Simulation summary

- gaseous W(tBu)F5, name: (tert-butyl)pentafluorotungsten: ωB97X-D3(BJ) W–C distance (center to ligand) 2.151 Å, shortest centre–ligand W–F bond distance 1.855 Å, longest W(center)–F(ligand) distance 1.861 Å, min ∠C-W-F 80 °, ∠(C–W–F)_max 148 °, narrowest F–W–F angle 80 °